ωB97X-D3(BJ) gives the transition state for the gas-phase protolysis reaction WOCl4 + CH3CH2OH → WO(CH3CH2O)Cl3 + HCl (singlet PES) a breaking W–Cl bond length of 2.76 Å, a W-Cl Mayer bond order (breaking bond) of 0.43, a breaking H–O bond length of 1.27 Å, a H-O Mayer bond order (breaking bond) of 0.34, a forming W–O bond length of 1.99 Å and a MBO(W···O) for the bond being formed of 0.76. ωB97X-D3(BJ) gives the exchange reaction WO2Cl2(g) + GeH4(g) → WH(O)2Cl(g) + GeH3Cl(g) a r(W–Cl) of the reacting bond in the first reactant of 2.25 Å, a Mayer bond order (MBO) of the reactive W–Cl bond in the first reactant of 1.09, a Hirshfeld stockholder charge of the first reactant's tungsten atom of 0.78 e, a length of the germanium–hydrogen bond that reacts in the second reactant of 1.53 Å, a Mayer bond order of the reacting Ge-H bond in the second reactant of 0.96 and a Hirshfeld (stockholder) charge of germanium in the second reactant of 0.24 e. ωB97X-D3(BJ) gives the gas-phase ligand exchange W(CH3)6 + SiH2Cl2 → W(CH3)5Cl + SiH2ClCH3 a newly formed W–Cl bond distance in product 1 of 2.32 Å, a W-Cl Mayer BO (bond formed, product 1) of 1.06, a W Hirshfeld charge (first product) of 0.63 e, a Si-C bond length in the second product (bond formed by the reaction) of 1.86 Å, a Mayer bond index for the Si-C bond formed in the second product of 1.13 and a Hirshfeld partial charge q(Si) in the second product of 0.35 e. ωB97X-D3(BJ) gives the prereaction complex for the ligand exchange WH(O)Cl3(g) + AlH3(g) → WH2(O)Cl2(g) + AlH2Cl(g) (singlet state) a d(W–Cl) for the bond broken by the reaction of 2.29 Å, a W-Cl Mayer bond order (bond broken by the reaction) of 1.11, a d(Al–H) for the bond broken by the reaction of 1.86 Å, an Al-H Mayer bond order (bond broken by the reaction) of 0.27, a W–H distance (bond formed in the reaction) of 1.77 Å and a W-H MBO (bond formed on reaction) of 0.64.